Calculated properties

C-doped orthorhombic Pbcn HfO2 with 3.12% of cation sites doped, cell and ions relaxed to zero stress, single Hf31CO64 SQS cell
functional: r²SCAN+rVV10
average Bader charge of C: 2.36 e
average Bader charge of Hf: 2.73 e
average Bader charge of O: -1.36 e